DFT results

DFT (r2SCAN) run on HfAgSi2O7 (space group C2) finished: frequency of the highest phonon mode = 1110 cm⁻¹, highest Γ-point LO phonon wavenumber = 1110 cm⁻¹, average phonon frequency ⟨ω⟩ = 441 cm⁻¹, θD (from mean phonon frequency) = 847 K, largest phonon DOS gap = 115 cm⁻¹, zero-point energy correction = 82.1 meV/atom
DFT (r2SCAN) run on Ca2MgC3O9 (space group P31c) finished: frequency of the highest phonon mode = 1581 cm⁻¹, highest Γ-point LO phonon wavenumber = 1581 cm⁻¹, average phonon frequency ⟨ω⟩ = 561 cm⁻¹, θD (from mean phonon frequency) = 1076 K, largest phonon DOS gap = 314 cm⁻¹, zero-point energy correction = 104.3 meV/atom
DFT (r2SCAN) run on monoclinic copper(II) niobate finished: frequency of the highest phonon mode = 883 cm⁻¹, highest Γ-point LO phonon wavenumber = 883 cm⁻¹, average phonon frequency ⟨ω⟩ = 373 cm⁻¹, θD (from mean phonon frequency) = 715 K, largest phonon DOS gap = 0 cm⁻¹, zero-point energy correction = 69.3 meV/atom
r2SCAN+rVV10 run on HfGeS3 (space group Pnma) finished: frequency of the highest phonon mode = 346 cm⁻¹, highest Γ-point LO phonon wavenumber = 346 cm⁻¹, average phonon frequency ⟨ω⟩ = 201 cm⁻¹, θD (from mean phonon frequency) = 386 K, largest phonon DOS gap = 28 cm⁻¹, zero-point energy correction = 37.4 meV/atom
r2SCAN+rVV10 run on In2BaP2 (space group P6_3/mmc) finished: frequency of the highest phonon mode = 309 cm⁻¹, highest Γ-point LO phonon wavenumber = 309 cm⁻¹, average phonon frequency ⟨ω⟩ = 163 cm⁻¹, θD (from mean phonon frequency) = 312 K, largest phonon DOS gap = 34 cm⁻¹, zero-point energy correction = 30.3 meV/atom
DFT (r2SCAN) run on barium aluminum niobate (space group Fm-3m) finished: frequency of the highest phonon mode = 761 cm⁻¹, average phonon frequency ⟨ω⟩ = 335 cm⁻¹, θD (from mean phonon frequency) = 642 K, largest phonon DOS gap = 68 cm⁻¹, zero-point energy correction = 62.2 meV/atom, heat capacity per unit mass at constant volume and 298 K = 0.402 J g⁻¹ K⁻¹
DFT (r2SCAN) run on VSbO4 (space group I41md) (remark: may be too low, without LO-TO splitting) finished: frequency of the highest phonon mode = 764 cm⁻¹
r2SCAN+rVV10 run on BaAg2GeSe2S2 (space group C2) finished: frequency of the highest phonon mode = 397 cm⁻¹, highest Γ-point LO phonon wavenumber = 397 cm⁻¹, average phonon frequency ⟨ω⟩ = 146 cm⁻¹, θD (from mean phonon frequency) = 281 K, largest phonon DOS gap = 74 cm⁻¹, zero-point energy correction = 27.2 meV/atom
DFT (r2SCAN) run on SmScO3 (space group Pnma) finished: frequency of the highest phonon mode = 676 cm⁻¹, highest Γ-point LO phonon wavenumber = 676 cm⁻¹, average phonon frequency ⟨ω⟩ = 328 cm⁻¹, θD (from mean phonon frequency) = 629 K, largest phonon DOS gap = 45 cm⁻¹, zero-point energy correction = 61.0 meV/atom
DFT (r2SCAN) run on lithium nitridotungstate (space group P4_2/nmc) finished: frequency of the highest phonon mode = 920 cm⁻¹, average phonon frequency ⟨ω⟩ = 440 cm⁻¹, θD (from mean phonon frequency) = 845 K, largest phonon DOS gap = 105 cm⁻¹, zero-point energy correction = 81.9 meV/atom, heat capacity per unit mass at constant volume and 298 K = 0.672 J g⁻¹ K⁻¹
DFT (r2SCAN) run on V2Ta2C3 (space group C2/m) finished: frequency of the highest phonon mode = 743 cm⁻¹, average phonon frequency ⟨ω⟩ = 402 cm⁻¹, θD (from mean phonon frequency) = 771 K, largest phonon DOS gap = 234 cm⁻¹, zero-point energy correction = 74.8 meV/atom, heat capacity per unit mass at constant volume and 298 K = 0.250 J g⁻¹ K⁻¹
r2SCAN+U run on BaCo3P4O14 (space group P2_1/c) finished: frequency of the highest phonon mode = 1223 cm⁻¹, highest Γ-point LO phonon wavenumber = 1223 cm⁻¹, average phonon frequency ⟨ω⟩ = 478 cm⁻¹, θD (from mean phonon frequency) = 917 K, largest phonon DOS gap = 161 cm⁻¹, zero-point energy correction = 88.9 meV/atom
r2SCAN+rVV10 run on EuK4P2S8 (space group Ibam) finished: frequency of the highest phonon mode = 600 cm⁻¹, highest Γ-point LO phonon wavenumber = 597 cm⁻¹, average phonon frequency ⟨ω⟩ = 207 cm⁻¹, θD (from mean phonon frequency) = 397 K, largest phonon DOS gap = 142 cm⁻¹, zero-point energy correction = 38.4 meV/atom
DFT (r2SCAN) run on Ca2LaNbO6 (space group Pc) finished: frequency of the highest phonon mode = 738 cm⁻¹, highest Γ-point LO phonon wavenumber = 735 cm⁻¹, average phonon frequency ⟨ω⟩ = 314 cm⁻¹, θD (from mean phonon frequency) = 602 K, largest phonon DOS gap = 44 cm⁻¹, zero-point energy correction = 58.3 meV/atom
r2SCAN+rVV10 run on ordered ZrSe1.5S1.5 (space group Pm) finished: frequency of the highest phonon mode = 532 cm⁻¹, highest Γ-point LO phonon wavenumber = 530 cm⁻¹, average phonon frequency ⟨ω⟩ = 198 cm⁻¹, θD (from mean phonon frequency) = 380 K, largest phonon DOS gap = 116 cm⁻¹, zero-point energy correction = 36.8 meV/atom
DFT (r2SCAN) run on V8C7 (space group P4_332) finished: frequency of the highest phonon mode = 816 cm⁻¹, average phonon frequency ⟨ω⟩ = 452 cm⁻¹, θD (from mean phonon frequency) = 867 K, largest phonon DOS gap = 163 cm⁻¹, zero-point energy correction = 84.0 meV/atom, heat capacity per unit mass at constant volume and 298 K = 0.515 J g⁻¹ K⁻¹
DFT (r2SCAN) run on RhBiO3 (space group R3c) finished: frequency of the highest phonon mode = 586 cm⁻¹, average phonon frequency ⟨ω⟩ = 316 cm⁻¹, θD (from mean phonon frequency) = 606 K, largest phonon DOS gap = 12 cm⁻¹, zero-point energy correction = 58.8 meV/atom, heat capacity per unit mass at constant volume and 298 K = 0.278 J g⁻¹ K⁻¹
r2SCAN+rVV10 run on zero-dimensional perovskite Cs4PbBr6 (space group R-3c) finished: frequency of the highest phonon mode = 131 cm⁻¹, highest Γ-point LO phonon wavenumber = 131 cm⁻¹, average phonon frequency ⟨ω⟩ = 68 cm⁻¹, θD (from mean phonon frequency) = 130 K, largest phonon DOS gap = 0 cm⁻¹, zero-point energy correction = 12.6 meV/atom
DFT (r2SCAN) run on CuSeO3·2H2O (space group P2_12_12_1) finished: frequency of the highest phonon mode = 3640 cm⁻¹, highest Γ-point LO phonon wavenumber = 3640 cm⁻¹, average phonon frequency ⟨ω⟩ = 843 cm⁻¹, θD (from mean phonon frequency) = 1617 K, largest phonon DOS gap = 1370 cm⁻¹, zero-point energy correction = 156.8 meV/atom
r2SCAN+U+rVV10 run on rubidium manganese tribromide (space group P6_3cm) finished: frequency of the highest phonon mode = 227 cm⁻¹, average phonon frequency ⟨ω⟩ = 97 cm⁻¹, θD (from mean phonon frequency) = 186 K, largest phonon DOS gap = 0 cm⁻¹, zero-point energy correction = 18.0 meV/atom, heat capacity per unit mass at constant volume and 298 K = 0.321 J g⁻¹ K⁻¹
DFT (r2SCAN) run on DyZnPO (space group R-3m) finished: frequency of the highest phonon mode = 569 cm⁻¹, highest Γ-point LO phonon wavenumber = 568 cm⁻¹, average phonon frequency ⟨ω⟩ = 240 cm⁻¹, θD (from mean phonon frequency) = 461 K, largest phonon DOS gap = 36 cm⁻¹, zero-point energy correction = 44.7 meV/atom
r2SCAN+rVV10 run on ZnBeTe2 (space group Cm) finished: frequency of the highest phonon mode = 482 cm⁻¹, highest Γ-point LO phonon wavenumber = 482 cm⁻¹, average phonon frequency ⟨ω⟩ = 199 cm⁻¹, θD (from mean phonon frequency) = 382 K, largest phonon DOS gap = 155 cm⁻¹, zero-point energy correction = 37.0 meV/atom
DFT (r2SCAN) run on Pd3Se2 (space group R32) finished: frequency of the highest phonon mode = 219 cm⁻¹, average phonon frequency ⟨ω⟩ = 141 cm⁻¹, θD (from mean phonon frequency) = 271 K, largest phonon DOS gap = 0 cm⁻¹, zero-point energy correction = 26.3 meV/atom, heat capacity per unit mass at constant volume and 298 K = 0.250 J g⁻¹ K⁻¹
r2SCAN+rVV10 run on NiS2F2 (space group P-1) (remark: has imaginary modes; may be too low, without LO-TO splitting) finished: frequency of the highest phonon mode = 682 cm⁻¹
r2SCAN+rVV10 run on As2Se2S (space group C2/m) finished: frequency of the highest phonon mode = 345 cm⁻¹, highest Γ-point LO phonon wavenumber = 345 cm⁻¹, average phonon frequency ⟨ω⟩ = 149 cm⁻¹, θD (from mean phonon frequency) = 285 K, largest phonon DOS gap = 27 cm⁻¹, zero-point energy correction = 27.7 meV/atom
DFT (r2SCAN) run on SnSrSiO5 (space group C2/c) finished: frequency of the highest phonon mode = 981 cm⁻¹, highest Γ-point LO phonon wavenumber = 981 cm⁻¹, average phonon frequency ⟨ω⟩ = 414 cm⁻¹, θD (from mean phonon frequency) = 793 K, largest phonon DOS gap = 160 cm⁻¹, zero-point energy correction = 76.9 meV/atom
DFT (r2SCAN) run on KZn(BH4)3 (space group R3) finished: frequency of the highest phonon mode = 2566 cm⁻¹, highest Γ-point LO phonon wavenumber = 2563 cm⁻¹, average phonon frequency ⟨ω⟩ = 1023 cm⁻¹, θD (from mean phonon frequency) = 1963 K, largest phonon DOS gap = 727 cm⁻¹, zero-point energy correction = 190.3 meV/atom
DFT (r2SCAN) run on Ni2MgLa2 (space group P4/mbm) finished: frequency of the highest phonon mode = 213 cm⁻¹, average phonon frequency ⟨ω⟩ = 106 cm⁻¹, θD (from mean phonon frequency) = 204 K, largest phonon DOS gap = 30 cm⁻¹, zero-point energy correction = 19.8 meV/atom, heat capacity per unit mass at constant volume and 298 K = 0.290 J g⁻¹ K⁻¹
DFT (r2SCAN) run on NiCaGe (space group P4/nmm) finished: frequency of the highest phonon mode = 232 cm⁻¹, average phonon frequency ⟨ω⟩ = 158 cm⁻¹, θD (from mean phonon frequency) = 304 K, largest phonon DOS gap = 0 cm⁻¹, zero-point energy correction = 29.4 meV/atom, heat capacity per unit mass at constant volume and 298 K = 0.414 J g⁻¹ K⁻¹
r2SCAN+rVV10 run on AuPS4 (space group P-1) finished: frequency of the highest phonon mode = 619 cm⁻¹, highest Γ-point LO phonon wavenumber = 619 cm⁻¹, average phonon frequency ⟨ω⟩ = 257 cm⁻¹, θD (from mean phonon frequency) = 493 K, largest phonon DOS gap = 115 cm⁻¹, zero-point energy correction = 47.8 meV/atom
r2SCAN+U run on Co2P2O7 (space group P21/c) finished: frequency of the highest phonon mode = 1224 cm⁻¹, highest Γ-point LO phonon wavenumber = 1224 cm⁻¹, average phonon frequency ⟨ω⟩ = 485 cm⁻¹, θD (from mean phonon frequency) = 930 K, largest phonon DOS gap = 207 cm⁻¹, zero-point energy correction = 90.1 meV/atom
r2SCAN+rVV10 run on ordered GaSb0.75As0.25 (space group I-42m) finished: frequency of the highest phonon mode = 256 cm⁻¹, highest Γ-point LO phonon wavenumber = 256 cm⁻¹, average phonon frequency ⟨ω⟩ = 155 cm⁻¹, θD (from mean phonon frequency) = 298 K, largest phonon DOS gap = 9 cm⁻¹, zero-point energy correction = 28.9 meV/atom